r²SCAN+rVV10 predicts that ordered Mg0.2Zn0.8Te [I-4, tetragonal] has a ΔE_f of -0.62 eV atom⁻¹.
HSE06 gives Cd2GeSe4 [I-42m] a ΔE_f of -0.57 eV atom⁻¹.
r2SCAN gives Sr4As2O [I4/mmm, tetragonal] a ΔE_f of -1.85 eV atom⁻¹.
HSE06 predicts that Ba2Cu2S3 [C2/m, monoclinic] has a ΔE_f of -1.43 eV atom⁻¹.
r2SCAN gives Ti2Co3Pt3 [Pmmm, orthorhombic] a ΔE_f of -0.63 eV atom⁻¹.
r²SCAN+rVV10 predicts that SrLa3Te4 [Cmmm, orthorhombic] has a ΔE_f of -1.86 eV atom⁻¹.
r²SCAN+U gives Sr15CaCo8Nb8O48 [Cm, monoclinic] a ΔE_f of -2.80 eV atom⁻¹.
HSEsol predicts that Ag16In15SbSe16S16 [C2, monoclinic] has a ΔE_f of -0.50 eV atom⁻¹.
r2SCAN gives Ag2ZnGeTe4 [I-4] a ΔE_f of -0.22 eV atom⁻¹.
r2SCAN gives CoAu2O5 [C2, monoclinic] a ΔE_f of -0.32 eV atom⁻¹.
r²SCAN+rVV10 predicts that Ir2SbO6 [C2/m, monoclinic] has a ΔE_f of -1.02 eV atom⁻¹.
r²SCAN+U gives Ba3YbTi4(PO4)8 [C2, monoclinic] (no spin) a ΔE_f of -3.02 eV atom⁻¹.
r2SCAN gives MgZr2Cu [P4mm, tetragonal] a ΔE_f of -0.07 eV atom⁻¹.
r²SCANh predicts that NaInTe2 [Ibam] has a ΔE_f of -0.78 eV atom⁻¹.
r²SCANh gives Cu4Al3Sb(SO4)8 [C2/m, monoclinic] a ΔE_f of -1.58 eV atom⁻¹.
r²SCANh predicts that KLaCr2O8 [P2_1/c, monoclinic] has a ΔE_f of -2.34 eV atom⁻¹.
r²SCANh predicts that Cu16Zn8Sn7CS32 [Cm, monoclinic] has a ΔE_f of -0.54 eV atom⁻¹.
r2SCAN predicts that AgAs2 [P21/c] has a ΔE_f of 0.03 eV atom⁻¹.
r2SCAN predicts that K2MgS2 [Ibam, orthorhombic] has a ΔE_f of -1.52 eV atom⁻¹.
r2SCAN gives BaPdIn2Ge [I4mm, tetragonal] a ΔE_f of -0.65 eV atom⁻¹.
r2SCAN predicts that scheelite-type GdVO4 has a ΔE_f of -3.23 eV atom⁻¹.
r²SCAN+D4 predicts that TiTe3 [P2_1/m, monoclinic] has a ΔE_f of -0.58 eV atom⁻¹.
r2SCAN gives Ti3TcZn2 [P4/mmm, tetragonal] a ΔE_f of -0.39 eV atom⁻¹.
r2SCAN predicts that Zr4GaN2 [P6_3/mmc, hexagonal] has a ΔE_f of -1.28 eV atom⁻¹.